{"formula": "orthorhombic ruthenium tetraboride (RuB4)", "sg": "Pmmn", "xc": "r²SCAN+rVV10", "shear modulus μ [GPa]": 210, "elastic modulus [GPa]": 505}
{"formula": "hexagonal Fe3Zr", "sg": "P63/mmc", "xc": "r2SCAN meta-GGA", "shear modulus μ [GPa]": 84, "elastic modulus [GPa]": 212}
{"formula": "orthorhombic AlAg4Ca", "sg": "Cmmm", "xc": "r2SCAN meta-GGA", "shear modulus μ [GPa]": 30, "elastic modulus [GPa]": 80}
{"formula": "dolomite-type SrSn(BO3)2", "sg": "R-3", "xc": "r²SCAN+rVV10", "shear modulus μ [GPa]": 53, "elastic modulus [GPa]": 140}
{"formula": "rhombohedral TaZrC2", "sg": "R-3m", "xc": "DFT-LDA", "shear modulus μ [GPa]": 216, "elastic modulus [GPa]": 522}
{"formula": "Ba3SrZr4O12", "sg": "I4/mmm", "xc": "r²SCAN+rVV10", "shear modulus μ [GPa]": 93, "elastic modulus [GPa]": 235}
{"formula": "orthorhombic SnGaCdSb3", "sg": "Imm2", "xc": "r²SCAN+rVV10", "shear modulus μ [GPa]": 22, "elastic modulus [GPa]": 57}
{"formula": "monoclinic Sb2AsSe", "sg": "Cm", "xc": "r²SCAN+rVV10", "shear modulus μ [GPa]": 15, "elastic modulus [GPa]": 40}
{"formula": "hexagonal AlPtTi", "sg": "P63/mmc", "xc": "r2SCAN meta-GGA", "shear modulus μ [GPa]": 59, "elastic modulus [GPa]": 158}
{"formula": "hexagonal SnPt2Si2", "sg": "P63/mmc", "xc": "r2SCAN meta-GGA", "shear modulus μ [GPa]": 50, "elastic modulus [GPa]": 136}
{"formula": "orthorhombic Bi3Rh2Ca3", "sg": "Cmcm", "xc": "r2SCAN meta-GGA", "shear modulus μ [GPa]": 29, "elastic modulus [GPa]": 75}
{"formula": "triclinic Cr15Ca16TeO48", "sg": "P-1", "xc": "r²SCAN+U", "shear modulus μ [GPa]": 96, "elastic modulus [GPa]": 247}
{"formula": "trigonal Hf2ScN3", "sg": "P-3m1", "xc": "DFT (PBEsol)", "shear modulus μ [GPa]": 182, "elastic modulus [GPa]": 441}
{"formula": "Th", "sg": "Fm-3m", "xc": "r2SCAN meta-GGA", "shear modulus μ [GPa]": 42, "elastic modulus [GPa]": 100, "measured": "shear modulus = 27.6 GPa, Young's modulus = 78.16 GPa (polycrystal, 298 K)"}
{"formula": "orthorhombic ZnY2BaO5", "sg": "Pnma", "xc": "r2SCAN meta-GGA", "shear modulus μ [GPa]": 68, "elastic modulus [GPa]": 175}
{"formula": "CaNbB4", "sg": "P6/mmm", "xc": "DFT (PBEsol)", "shear modulus μ [GPa]": 190, "elastic modulus [GPa]": 431}
{"formula": "double perovskite strontium yttrium tantalate", "xc": "r²SCAN+rVV10", "shear modulus μ [GPa]": 81, "elastic modulus [GPa]": 206}
{"formula": "cubic W7Ta24Zr", "sg": "Fm-3m", "xc": "r2SCAN meta-GGA", "shear modulus μ [GPa]": 64, "elastic modulus [GPa]": 175}
{"formula": "beta-gallium selenide", "sg": "P63/mmc", "xc": "r²SCAN+D4", "shear modulus μ [GPa]": 19, "elastic modulus [GPa]": 47}
{"formula": "Zn2TaN3", "sg": "Cmc21", "xc": "r²SCAN+rVV10", "shear modulus μ [GPa]": 61, "elastic modulus [GPa]": 163}
{"formula": "LiSrAs", "sg": "Pnma", "xc": "r2SCAN meta-GGA", "shear modulus μ [GPa]": 29, "elastic modulus [GPa]": 71}
{"formula": "monoclinic AlAg4F7", "sg": "C2/m", "xc": "r²SCAN+rVV10", "shear modulus μ [GPa]": 11, "elastic modulus [GPa]": 31}
{"formula": "tetragonal SnBeAg2Se4", "sg": "I-42m", "xc": "r²SCAN+rVV10", "shear modulus μ [GPa]": 17, "elastic modulus [GPa]": 47}
{"formula": "monoclinic GaCuPd4", "sg": "C2/m", "xc": "r2SCAN meta-GGA", "shear modulus μ [GPa]": 56, "elastic modulus [GPa]": 151}